Simulation summary

- α-cristobalite SiO2(101) with a single-silanol density of 4.9 nm⁻², reaction O-Mg(C5H5)* + N2H4 → O-Mg(NHNH2)* + CpH (co-reactant's ligand exchange; following O-H* + MgCp2 → O-Mg(C5H5)* + CpH; the grafted Mg is bonded to one O and one OH of the surface), periodic cell with a 1.63 nm² cross section: HSE06-D3(BJ)//r²SCAN+rVV10 (remark: r2SCAN+rVV10 missed its lab check on barriers; a lower path may exist) energy barrier relative to the adsorbed reactants 1.16 eV, transition state energy ETS referenced to the non-interacting reactants 0.10 eV